First-principles data

Calculations on the (S_O–Ta_Hf) defect complex in m-HfO2 (charge -1, spin 1, on the O site with 3 Hf at a mean 2.08 Å, about C1 symmetry, nucleus: S with 1 Ta at 2.33 Å, 3 Hf at 2.37 to 3.07 Å and 1 O at 2.68 Å, part of the defect, 2.33 Å from the atom with the most spin) with DD-PBE0 on HSE06 geometries yield a ³³S nuclear quadrupole coupling constant of -6.90 MHz and a local spin population from Voronoi analysis of 0.059 electrons.